DFT results

Calculations on a lone Ti ad-atom on Cu(111) with RPBE (remark: the same calculation in r2SCAN+rVV10 missed its lab check on barriers) yield an E_a for hopping along the fast-diffusion direction of 0.007 eV.